Simulation summary

Crystal & Case & Functional & On-site force constant (stiffest axis, with all other atoms held) [eV/Å²] & On-site force constant (middle axis, with all other atoms held) [eV/Å²] & On-site force constant (softest axis, with all other atoms held) [eV/Å²] \\
\hline
monoclinic hafnium(IV) oxide & Si on the Hf site neighboring C on the O site, charge +2, at a 3-fold site of O, C1 symmetry, atom: the defect's C, with 2 O, 1 Si and 1 Hf as neighbours & r2SCAN & 36.1 & 22.5 & 15.9 \\